## Y₃Cu₂ (P4/mbm)
r2SCAN results
real relative permittivity (n² − k²) at 633 nm: -9.1
imaginary part of the dielectric constant at a wavelength of 633 nm: 14

## MgNbOsAl (F-43m)
r2SCAN results
r²SCAN energy gap without spin-orbit interaction: 0.44 eV

## Y₃TaO₇ (P1)
HSE06 results
computed bandgap: 5.10 eV

## Tl₄FeCl₆ (Cc)
r²SCAN+U+rVV10 results
magnetization M: 0.00 μ_B/atom